Computed values

crystal & theory & valence offset (film less substrate) [eV] & conduction offset (film less substrate) [eV] \\
\hline
orthorhombic Cu2MgSiSe4(010) covered by hexagonal WS2(0001) & r²SCAN+rVV10 with HSE06 band edges & 0.322 & -0.291 \\